First-principles data

With r²SCAN shifted to the HSE06 gap, we obtain for rubidium potassium silver fluoride (Rb2KAgF6) [I4/m, #87] a refractive index at long wavelengths of 1.57, an electronic permittivity of 2.48, a refractive index at 589 nm of 1.62, a birefringence at long wavelengths of 0.008, a birefringence at 589 nm of 0.013 and a Abbe number of 15.
Calculations on HfCs2At6 [Fm-3m, #225] with r²SCAN+rVV10 shifted to the HSE06 gap yield a refractive index at long wavelengths of 2.24, an electronic permittivity of 5.02, a refractive index at 589 nm of 2.46, an onset of direct absorption at 1 per μm of 2.70 eV, a calculated onset above band gap of 0.14 eV and an onset of direct absorption at 10 per μm of 2.91 eV.
With r²SCAN+rVV10 shifted to the HSE06 gap, we obtain for sodium copper niobium sulfide (Na2CuNbS4) [P-42m, #111] a refractive index at long wavelengths of 1.95, an electronic permittivity of 3.80, a refractive index at 589 nm of 2.06, a birefringence at long wavelengths of 0.196, a birefringence at 589 nm of 0.240 and a Abbe number of 11.
With r²SCAN+rVV10 shifted to the HSE06 gap, we obtain for tungsten telluride (WTe2) [P-6m2, #187] a refractive index at long wavelengths of 3.69, an electronic permittivity of 13.6, a refractive index at 589 nm of 4.51, a birefringence at long wavelengths of 0.792, a birefringence at 589 nm of 1.277 and an onset of direct absorption at 1 per μm of 1.39 eV.
With r²SCAN+rVV10 shifted to the HSE06 gap, we obtain for InAlS3 [Cmc21] a refractive index at long wavelengths of 2.47, an electronic permittivity of 6.12, a refractive index at 589 nm of 2.60, a birefringence at long wavelengths of 0.249, a birefringence at 589 nm of 0.295 and a Abbe number of 15.
With r²SCAN+rVV10 shifted to the HSE06 gap, we obtain for Cs4GeBr6 [R-3c, #167] a refractive index at long wavelengths of 1.83, an electronic permittivity of 3.35, a refractive index at 589 nm of 1.89, a birefringence at long wavelengths of 0.010, a birefringence at 589 nm of 0.010 and a Abbe number of 20.
With r²SCAN shifted to the HSE06 gap, we obtain for In2O7Te2 [C2/c, #15] a refractive index at long wavelengths of 1.99, an electronic permittivity of 3.96, a refractive index at 589 nm of 2.05, a birefringence at long wavelengths of 0.016, a birefringence at 589 nm of 0.022 and a Abbe number of 24.
Calculations on MnLiP3O9 [P212121, #19] with r²SCAN+U shifted to the HSE06 gap yield a refractive index at long wavelengths of 1.62, an electronic permittivity of 2.63, a refractive index at 589 nm of 1.63, a birefringence at long wavelengths of 0.004, a birefringence at 589 nm of 0.004 and a Abbe number of 77.
With r²SCAN shifted to the HSE06 gap, we obtain for Cr2CdSe4 spinel a refractive index at long wavelengths of 2.97, an electronic permittivity of 8.84, a refractive index at 589 nm of 3.79, an onset of direct absorption at 1 per μm of 1.96 eV, a calculated onset above band gap of 0.70 eV and an onset of direct absorption at 10 per μm of 2.22 eV. As measured, it has a refractive index of 3.02 (spinel, 298 K) and an electronic permittivity of 11 (spinel, 295 K).
With r²SCAN shifted to the HSE06 gap, we obtain for RbAmC2O6 [C2/c, #15] a refractive index at long wavelengths of 1.66, an electronic permittivity of 2.75, a refractive index at 589 nm of 1.68, a birefringence at long wavelengths of 0.104, a birefringence at 589 nm of 0.115 and a Abbe number of 33.
Calculations on K3ScCr2S6 [C2/m] with r²SCAN shifted to the HSE06 gap yield a refractive index at long wavelengths of 2.39, an electronic permittivity of 5.70, a refractive index at 589 nm of 2.58, a birefringence at long wavelengths of 0.211, a birefringence at 589 nm of 0.308 and a Abbe number of 7.8.
With r²SCAN+rVV10 shifted to the HSE06 gap, we obtain for PdTcBr6 [C2/m] a refractive index at long wavelengths of 2.39, an electronic permittivity of 5.71, a refractive index at 589 nm of 2.85, a birefringence at long wavelengths of 0.307, a birefringence at 589 nm of 0.452 and an onset of direct absorption at 1 per μm of 2.07 eV.